Calculated properties

* Bi2Fe4SO8 (space group Pm), close pair: r²SCAN (remark: not the ground state; doubtful) net spin magnetization integrated over the cell 32 Bohr magnetons, energy change ΔE on forming the pair from isolated defects 0.690 eV
* Ba₂SrPbO₅ (space group P4̄2m): HSE ρ 5.930 g/cc, mean nearest-neighbor separation 2.308 Å, lattice parameter a 5.839 Å, c-axis length 5.334 Å, average distance between Ba and its 6 nearest neighbours 2.739 Å, average distance between Sr and its 6 nearest neighbours 2.610 Å
* Mg₄NbRh₅ (space group P4/mmm), vanadium replacing niobium, site fraction 1/4: r²SCAN D(E) averaged from about 0.4 eV below to about 0.4 eV above EF 0.516 states/eV per atom, spin polarization around the Fermi energy 9.28 %, net spin magnetization integrated over the cell 2.083 Bohr magnetons, maximum local spin moment 1.764 Bohr magnetons
* BaZn₂GeSi (space group I4mm), strontium replacing barium (Sr_Ba), site fraction 1/5: r2SCAN+D3(BJ) energy of substitution 0.07 eV
* Co₅Pt₇ (space group Cm), iron replacing cobalt (Fe_Co) (site 4 of 5), site fraction 1/15: DFT-LDA (remark: doubtful: it includes the strain energy of another functional's geometry) energy of substitution -0.25 eV
* Mg₄Pd₃In (space group P4/mmm), neutral antisite indium on the palladium sublattice (In_Pd) (site 1 of 3), vs. pure elements, 32 atoms/cell: PET-MAD-S 1.6 (machine-learned potential) energy of formation 1.39 eV
* Co₄PdNi (space group Amm2), (010) surface plane, slab thickness = 6.4 Å: r²SCAN electron work function 4.47 eV
* Ti₄Ga₅Sn (space group P4/m), mercury replacing gallium (Hg_Ga) (next to 5 Ga, 1 Sn and 6 Ti), site fraction 1/15: r²SCAN energy of substitution 1.00 eV